PBEsol on HSE06 geometries gives Rh_{Zr} in monoclinic zirconium oxide [P2₁/c] (charge +2, spin 3/2, about C1 symmetry, nucleus: Zr with 7 O at 2.03 to 2.29 Å, 3.8 Å from the atom with the most spin) (remark: not checked against measurements; a lower, rearranged state exists) an e²qQ/h (⁹¹Zr) of -43.6 MHz.